Simulation summary

crystal & symmetry & theory & result \\
\hline
ScRhIr2B & P4/mmm & r2SCAN & ρ × λ (worst axis) 13.7 ×10⁻¹⁶ Ω m² \\
hexagonal CuCeGe & P6$_{3}$/mmc & r2SCAN & ρ × λ (worst axis) 227 ×10⁻¹⁶ Ω m²; charge-current spin polarization P$_{j}$ 2 % \\
tetragonal RhWNb$_{2}$ & P4/mmm & r2SCAN & ρ × λ (worst axis) 9.74 ×10⁻¹⁶ Ω m² \\
tetragonal CuPdLaAs$_{2}$ & I$\bar{4}$m2 & r2SCAN & ρ × λ (worst axis) 18.6 ×10⁻¹⁶ Ω m² \\
Ni5Zn3 & Cmmm & r2SCAN & ρ × λ (worst axis) 13.1 ×10⁻¹⁶ Ω m²; charge-current spin polarization P$_{j}$ 36 % \\
monoclinic Al$_{2}$Ca$_{3}$Si$_{4}$ & C2/m & r2SCAN & ρ × λ (worst axis) 506 ×10⁻¹⁶ Ω m² \\
tetragonal AlTiRu$_{2}$ & P4/mmm & r2SCAN & ρ × λ (worst axis) 10.5 ×10⁻¹⁶ Ω m² \\
NiPd2As2 & Ibam & r2SCAN & ρ × λ (worst axis) 22.3 ×10⁻¹⁶ Ω m² \\
orthorhombic Ir$_{2}$Rh$_{3}$Ca$_{2}$B$_{4}$ & Fmmm & r2SCAN & ρ × λ (worst axis) 21.2 ×10⁻¹⁶ Ω m² \\
orthorhombic BiMg$_{5}$Y$_{6}$ & Immm & r2SCAN & ρ × λ (worst axis) 39.2 ×10⁻¹⁶ Ω m² \\
Mg7Au2Ga & P3m1 & r2SCAN & ρ × λ (worst axis) 17.5 ×10⁻¹⁶ Ω m² \\
tetragonal Ir$_{2}$Mg$_{2}$Sr & I4/mmm & r2SCAN & ρ × λ (worst axis) 194 ×10⁻¹⁶ Ω m² \\
hexagonal Sn$_{2}$In$_{3}$RhY$_{3}$ & P$\bar{6}$2m & r2SCAN & ρ × λ (worst axis) 35.1 ×10⁻¹⁶ Ω m² \\
orthorhombic Sn$_{4}$PtPd$_{5}$ & Immm & r2SCAN & ρ × λ (worst axis) 22.6 ×10⁻¹⁶ Ω m² \\
Fe2SbTe3 & Pm & r2SCAN & ρ × λ (worst axis) 455 ×10⁻¹⁶ Ω m² \\
PrCo2B2 & I4/mmm & r2SCAN & ρ × λ (worst axis) 15.8 ×10⁻¹⁶ Ω m² \\